Relaxed structures from a DFT study of the aqueous oxidation of the Si-Si bond of Si(OH)3-SiH2OH (a cluster model of silicon) by peracetic acid; 3 further explicit waters, multistep oxidation

They can include metastable forms and fragments. Learned potentials proposed many of the starting structures.

The reactants' complex (2 C, 16 H, 10 O and 2 Si atoms, singlet), relaxed in B3LYP-D4 in a continuum of water:
30
pbc="F F F"
O -0.138 1.025 -1.528
Si 0.269 -0.459 -2.089
O 1.78 -0.903 -1.601
O 0.472 -0.367 -3.727
Si -1.345 -2.091 -1.567
O -1.725 -2.149 0.054
O 0.318 1.219 2.566
O 1.332 1.979 1.903
C 2.14 1.23 1.131
C 3.16 2.072 0.435
O 2.019 0.023 1.012
O -3.469 -0.334 1.095
O -1.549 1.496 0.745
O 0.211 -1.932 1.852
H -0.667 1.152 -0.699
H 2.021 -0.685 -0.678
H -0.298 -0.14 -4.269
H -0.866 -3.424 -2.034
H -2.625 -1.806 -2.265
H -0.98 -2.09 0.72
H -0.452 1.311 1.914
H 2.905 2.08 -0.637
H 3.176 3.1 0.816
H 4.145 1.598 0.55
H -4.241 -0.237 0.517
H -2.938 -1.07 0.701
H -1.918 2.393 0.736
H -2.325 0.879 0.873
H 0.791 -1.168 1.64
H 0.798 -2.703 1.833

The products' complex (2 C, 16 H, 10 O and 2 Si atoms, singlet), relaxed in B3LYP-D4 in a continuum of water:
30
pbc="F F F"
O -0.827 3.863 0.964
Si -0.877 2.412 0.214
O -1.93 1.482 1.044
O -1.394 2.647 -1.315
Si 1.901 1.156 -0.597
O 1.489 0.062 -1.756
O 0.584 1.686 0.227
O -0.783 -0.465 2.486
C -0.164 -1.397 1.972
C 1.04 -2.031 2.601
O -0.487 -1.912 0.8
O -1.101 0.292 -2.675
O -2.425 -0.859 -0.534
O 1.455 -2.509 -1.126
H -0.286 4.57 0.579
H -1.553 0.77 1.624
H -1.368 1.863 -1.917
H 2.81 0.53 0.386
H 2.519 2.306 -1.289
H 1.521 -0.914 -1.526
H -0.137 0.154 -2.513
H 0.993 -3.125 2.509
H 1.93 -1.688 2.048
H 1.129 -1.73 3.652
H -2.018 -0.565 -1.383
H -1.241 0.175 -3.627
H -1.277 -1.453 0.327
H -2.602 -0.023 -0.059
H 2.283 -2.827 -0.734
H 0.817 -2.469 -0.383

An intermediate (2 C, 16 H, 10 O and 2 Si atoms, singlet), relaxed in B3LYP-D4 in a continuum of water:
30
pbc="F F F"
O 1.252 0.714 -0.999
Si 1.537 -0.818 -0.418
O 3.099 -0.997 0.112
O 1.505 -1.725 -1.813
Si -0.096 -1.164 1.231
O -1.245 -2.232 0.319
O 1.17 0.104 2.031
O 0.57 1.135 2.836
C 0.423 2.297 2.193
C -0.182 3.344 3.08
O 0.747 2.482 1.029
O -1.394 1.172 -1.815
O -0.585 -2.185 -3.53
O -2.234 -1.279 -1.76
H 1.151 1.372 -0.266
H 3.278 -0.663 1.005
H 1.95 -2.586 -1.786
H 0.096 -2.107 2.362
H -1.149 -0.127 1.368
H -0.919 -3.124 0.122
H -1.836 -1.704 -0.862
H 0.516 4.193 3.143
H -0.396 2.961 4.086
H -1.111 3.702 2.609
H -1.986 -0.29 -1.747
H -0.441 1.054 -1.589
H 0.224 -1.984 -2.999
H -0.528 -1.617 -4.314
H -1.75 1.737 -1.111
H -1.668 -1.666 -2.516
